Calculated properties

Compound  Symmetry  Case  Theory  Electronic DOS in a window of about ±0.4 eV centered on the Fermi energy [states/eV per atom]
ordered Sn0.5Si2Ge1.5C  #8  point defect Bi_{Ge} (site 3 of 3), substitution level 1/9  GFN1-xTB (tight binding)  0.131